Computed values

At the PBEsol ΔSCF on r2SCAN+rVV10 geometries level, a surface O atom (bonded to 2 Hf, and to Sn of the adsorbate; 0.1 Å above the adsorbate-free surface's top heavy atom) beside intact adsorbed Sn(NMe2)4 on pristine monoclinic HfO<sub>2</sub>(-111) (at a coverage of 0.76/nm²) (remark: its lab check passed, but had no case like this) shows a binding energy E<sub>b</sub> of the oxygen 1s level with respect to the vacuum level of the surface without adsorbates (calibrated to one measured line) of 534.89 eV and an O 1s BE shift from the substrate signal of -0.77 eV.
At the ωB97M-V/SMD//B3LYP-D4 level, the aqueous cleavage of the Si-O bond of Si(OH)3-OSi(OH)2F (a cluster model of SiO2) by water (3 further explicit waters, in pure water, associative path) (remark: this method missed its lab check; in ωB97M-V/SMD it lies below a neighboring minimum, so is no barrier from that side) shows a relative Gibbs energy of TS2 (hydrogen transfer, 25 °C, separated reactants as zero) of 71.4 kJ/mol and a relative Gibbs energy of TS3 (Si-O scission and H transfer, 25 °C, separated reactants = 0) of 71.5 kJ/mol.